Computed values

| Compound | Symmetry | System | Functional | Remark | Result | experiment |
|---|---|---|---|---|---|---|
| WAu | Pm-3m | - | EAM (force field) | doubtful: the cell is unstable against strain in DFT | B0 297 GPa | - |
| Al2O3 | - | slab cut parallel to the (0001) plane, film thickness ~9 Å | DFT (PBE) | - | electron affinity 1.74 eV | - |
| orthorhombic HfTi4N5 | Immm, no. 71 | (001) surface, slab thickness = 22.7 Å | DFT (PBEsol) | - | surface energy per unit area 2.95 J m-2 | - |
| alpha-quartz GeO2 | - | - | HSE06@PBE | - | calculated minimum direct energy gap 5.102 eV | band gap 6.6 eV (hexagonal, quartz type) |
| rhombohedral SiC | R3m, no. 160 | (11-20) surface, slab thickness = 6.2 Å | r2SCAN meta-GGA | doubtful | WF 4.83 eV | SiC (phase not stated): work function 3.5 eV (apparent (Richardson) work function, thermionic emission) |
| BiSbSe3 | R3m | sheet, 2 layers | HSE06+D3(BJ) | doubtful | electron affinity 5.05 eV | - |
| Mg4SnSiO8 | F-43m | Al substituting for Mg, 1 in 8 | r2SCAN meta-GGA | - | cell parameter a 8.350 Å; average of the 6 shortest interatomic distances from the doping site 1.963 Å; volumetric strain based on volume per atom 0.419 % | - |
| B2 MgLa | - | (110) surface, slab thickness = 16.8 Å | r2SCAN meta-GGA | - | N(E) within ~0.2 eV of EF 1.007 states/eV per atom | - |
| triclinic In5GaP4As2 | P1, no. 1 | neutral interstitial P, relative to the pure elements, supercell of 24 atoms | DFT (PBE) | doubtful: it includes the strain energy of another functional's geometry | energy of formation 2.96 eV | - |
| monoclinic Ge2Si3 | C2/m, no. 12 | - | TPSS | doubtful: it includes the strain energy of another functional's geometry | enthalpy of formation 0.02 eV/atom | - |
| Ga3AlN4 | Cm | neutral N vacancy (site 3 of 4), 32-atom cell, from the pure elements | DFT (PBEsol) | - | energy of formation 4.06 eV | - |
| BeSiP2 | R3m | (11-20) surface, 7.2 Å film | PET-OMat-S (machine-learned potential) | - | surface energy per unit area 0.93 J m-2 | - |
| tetragonal HfTiO4 | P-42_1m, no. 113 | Zr at the Hf position, 1/4 substitution | RPBE | - | calculated largest energy gap near the Fermi level 2.299 eV; calculated HOMO-LUMO gap 2.299 eV | HfTiO4 (orthorhombic, Pbcn): optical gap 3.42 eV (film, annealed, indirect allowed transition, XPS Hf:Ti 0.38:0.62, optical absorption) |
| monoclinic ZrTiO4 | C2/m, no. 12 | (100) surface, slab thickness = 10.4 Å | DFT (PBE) | - | electron affinity 3.67 eV | - |
| SrAlGeH | P3m1 | - | DFT-LDA | - | average volume per atom 18.2 Å³ per atom | - |
| tetragonal Na4MgAu | I422, no. 97 | Li at the Mg position, 1/4 substitution | BLYP | - | N(E) within ~0.4 eV of EF 0.377 states/eV per atom | - |
| Y3InAs2Br6 | Fmmm | - | WC | - | average volume per atom 30.1 Å³ per atom | - |
| ZrN | P63/mmc | (10-10) surface, 11.0 Å film | rVV10 | - | WF 3.84 eV | ZrN (Fm-3m): work function 3.9 eV |
| wurtzite CdS | P6_3mc, no. 186 | (10-10) surface, slab thickness = 18.2 Å | Stillinger-Weber (force field) | - | surface energy per unit area 0.80 J m-2 | - |
| monoclinic Be2Zn6S6TeSe | Pm, no. 6 | Bi at the S position (site 4 of 6), 1/12 substitution | DFT (PBEsol) | doubtful | net μ_spin per cell 0.362 μ_B; maximum atom-resolved spin moment 0.076 μ_B | - |
| orthorhombic TiCoSi | Pnma, no. 62 | (001) surface, slab thickness = 10.3 Å | DFT (PBE) | - | avg. NN distance rNN 2.363 Å; distance between the top and bottom atomic planes of the slab 8.990 Å; smallest interatomic separation 2.241 Å | - |
| orthorhombic Mg2Zn3O5 | Imm2, no. 44 | - | HSE06 hybrid DFT | - | calculated largest energy gap near the Fermi level 3.127 eV; calculated HOMO-LUMO gap 3.127 eV | Zn0.6Mg0.4O (alloy, wurtzite, P63mc): optical gap 4.35 eV (film, 298 K, direct-gap plot, excitonic edge, barrier layer, optical transmittance) |
| BaSrF2I2 | P21/m | (010) surface, 4.6 Å film | DFT (PBE) | - | calculated minimum direct energy gap 4.547 eV | - |
| GeSiC | C2/m | (010) surface, 3.4 Å film | DFT-LDA | doubtful | N(E) within ~0.2 eV of EF 0.182 states/eV per atom | - |